{"formula": "ZnSnAs2", "sg": "P3m1", "case": "(11-20) surface, 8.4 Å film", "xc": "LDA", "E_vac − E_VBM [eV]": 5.02}
{"formula": "orthorhombic Zn3CdMgSe5", "sg": "Imm2", "case": "(100)-oriented surface, film thickness 4.1 Å", "xc": "HSEsol", "E_vac − E_VBM [eV]": 6.40}